Simulation summary

At the r²SCAN level, I2 O5 (No. 14) shows a first-neighbor distance r(I–O) of 1.78 Å.